DFT results

We ran HISS on NaInTiF<sub>6</sub> [P312] (remark: doubtful) and found that its CBM effective mass is 5.29 m_0.
When tetragonal LaVO<sub>4</sub> [I4<sub>1</sub>/amd] is calculated with r2SCAN+rVV10, the calculated minimum direct band gap is 3.548 eV.
We ran HSE06 on BaIn<sub>2</sub>Se<sub>4</sub> [I422] and found that its cell volume per atom is 31.9 Å^3/atom.
We ran PET-OMat-S+D3(BJ) (machine-learned potential) on Cd<sub>3</sub>Zn<sub>2</sub>S<sub>4</sub>Te [R3m] and found that its E<sub>f</sub> is -0.64 eV atom⁻¹.
We ran LDA on L10 MnPd (+3% [001] uniaxial strain, lateral dimensions fixed) and found that its magnetic moment per atom is 0.00 μB/atom.
When BaSr<sub>2</sub>Y<sub>4</sub>O<sub>9</sub> [R3] is calculated with PBEsol, the Θ<sub>D</sub> (elastic) is 402.7 K.
When CdHg<sub>2</sub>ZnTe<sub>4</sub> [P3m1] is calculated with PET-OMat-S+D3(BJ) (machine-learned potential) (remark: without LO-TO splitting), the highest phonon wavenumber at q = 0 (without LO–TO splitting) is 177 1/cm.
When LaNbSe<sub>4</sub> [I4<sub>1</sub>/a] is calculated with TM, the directional harmonic mean hole mass ⟨1/m<sub>h</sub>*⟩⁻¹ is 0.901 m_0.